First-principles data

outward N diffusion at stepped Mo(321), 10.8 N/nm² adlayer (6 per cell), initial state: weakest-bound atom at its most stable site up to 2.15 Å deep, final state: at its most stable surface site, others adsorbed throughout; rev-vdW-DF2 (remark: not checked against measurements; metastable, as a structure with another adatom moved lies lower; a whole plane shifted sideways, so it may depend on the slab's size); zero-point-exclusive overall barrier height: 1.32 eV; zero-point energy (ZPE) contribution to the activation barrier: -0.03 eV; kinetic prefactor (300 °C): 8.9e+12 s⁻¹